{"formula": "CrAu3", "sg": "Pm-3m", "case": "spins up-up-down", "xc": "LDA", "net magnetic moment [μB per atom]": 0.36}
{"formula": "AgF4Ni", "sg": "No. 65", "xc": "PBEsol", "remark": "without LO-TO splitting", "highest zone-center phonon frequency [cm⁻¹]": 551}
{"formula": "AgIr2Ru4", "sg": "No. 44", "case": "at 2 GPa", "xc": "r2SCAN", "density of states within about 0.2 eV of the Fermi level [states/eV per atom]": 0.953}
{"formula": "BBe2H2KO3", "sg": "No. 155", "xc": "SevenNet-l3i5 (machine-learned potential)", "remark": "doubtful: it relaxed to a cell whose proportions differ from the given one's by over 8%", "elastic constant C44 [GPa]": 16.52, "Poisson's ratio (Hill average)": 0.243, "longitudinal speed of sound in a polycrystal [km/s]": 7.722, "transverse speed of sound in a polycrystal [km/s]": 4.499, "elastic Debye temperature [K]": 643.7}
{"formula": "AgO2Tl", "sg": "No. 166", "case": "+1.2% biaxial strain in the (11-20) plane", "xc": "r2SCAN", "volume [Å³ per atom]": 16.5}
{"formula": "Al5Ga3N8", "sg": "No. 21", "xc": "DD-r2SCANH", "computed band gap [eV]": 4.29}
{"formula": "Se8W5", "sg": "No. 12", "xc": "PET-MAD-S 1.6 (machine-learned potential)", "bulk modulus [GPa]": 93}
{"formula": "AlAsIn3P3", "sg": "No. 156", "case": "-1.5% biaxial strain in the (0001) plane", "xc": "r2SCAN+D4", "mean electron effective mass [electron masses]": 0.11}
{"formula": "Ag2Bi2S3Se3Sr2", "sg": "No. 6", "xc": "HSE06", "computed smallest direct gap [eV]": 1.770}
{"formula": "C2HgN2Te2", "sg": "No. 64", "xc": "r2SCAN", "density of states within about 0.4 eV of the Fermi level [states/eV per atom]": 0.344}
{"formula": "BiPdRh", "sg": "No. 129", "xc": "SevenNet-l3i5 (machine-learned potential)", "remark": "doubtful: the cell is unstable against strain in DFT", "bulk modulus [GPa]": 121}
{"formula": "GdSbO4", "sg": "P2/c", "xc": "SCAN+rVV10", "largest spin moment on one atom [μB]": 6.831}